{"formula": "Hf2Ru5Ga2", "sg": "#164", "xc": "r²SCAN", "density [g/cm³]": 12.24, "energy above competing phases [meV/atom]": 97, "cohesive energy [eV/atom]": 6.03, "states at Fermi level [per eV per atom]": 0.57}
{"formula": "K2Sr2Mg5Ti2Sb6TeO30", "sg": "P3", "xc": "r²SCAN+rVV10", "density [g/cm³]": 4.89, "energy above competing phases [meV/atom]": 28, "cohesive energy [eV/atom]": 5.02}
{"formula": "Mn2Rh2Sb", "sg": "#129", "xc": "PBEsol", "density [g/cm³]": 9.54, "states at Fermi level [per eV per atom]": 0.62}
{"formula": "KCa6O6(O2)", "sg": "P21/c", "xc": "r²SCAN+U", "density [g/cm³]": 3.21, "energy above competing phases [meV/atom]": 56, "states at Fermi level [per eV per atom]": 0.09}
{"formula": "Ti11Ta7Sn9C12", "sg": "#157", "xc": "r²SCAN", "density [g/cm³]": 8.83, "energy above competing phases [meV/atom]": 18, "states at Fermi level [per eV per atom]": 0.40}
{"formula": "bismuth tin oxide (Bi2Sn2O7)", "sg": "#19", "xc": "r²SCAN", "density [g/cm³]": 8.26, "energy above competing phases [meV/atom]": -29, "cohesive energy [eV/atom]": 4.45}
{"formula": "Cu3Al15TeS23", "sg": "#1", "xc": "r²SCAN+rVV10", "density [g/cm³]": 2.81, "energy above competing phases [meV/atom]": 41, "cohesive energy [eV/atom]": 4.50}
{"formula": "orthorhombic calcium titanium trioxide", "sg": "#62", "xc": "r²SCAN", "density [g/cm³]": 4.05, "energy above competing phases [meV/atom]": -32, "cohesive energy [eV/atom]": 6.51, "lab value": "density 4.1 g/cm³ (orthorhombic)"}
{"formula": "Ni4Zn2GaGe", "sg": "#123", "xc": "r²SCAN", "density [g/cm³]": 8.96, "energy above competing phases [meV/atom]": 26, "cohesive energy [eV/atom]": 3.81, "states at Fermi level [per eV per atom]": 0.49}
{"formula": "KAs", "sg": "#63", "xc": "HSE06+D3", "density [g/cm³]": 3.37, "energy above competing phases [meV/atom]": 50}
{"formula": "NaZr2CS2", "sg": "P-3m1", "xc": "r²SCAN", "density [g/cm³]": 4.55, "energy above competing phases [meV/atom]": 1, "cohesive energy [eV/atom]": 5.88, "states at Fermi level [per eV per atom]": 0.19}
{"formula": "Na2LiPd2", "sg": "#139", "xc": "r²SCAN", "density [g/cm³]": 4.69, "energy above competing phases [meV/atom]": 86, "cohesive energy [eV/atom]": 2.53, "states at Fermi level [per eV per atom]": 0.26}